DFT results

indium monophosphide in F4̄3m, ordered alloy with aluminum at a site fraction x = 1/8 on the indium sublattice, neutral In₇AlP₈ supercell, space group F4̄3m, (111)[112̄] shear, all other stress components relaxed by r²SCAN => strain along the plane normal under 1.4% shear 0.0 %, strain along the plane normal under 3.5% shear 0.0 %, strain along the plane normal under 7% shear 0.0 %, strain along the plane normal under 10.5% shear 0.0 %, strain along the plane normal under 14% shear -0.1 %, strain along the plane normal under 17.5% shear -0.2 %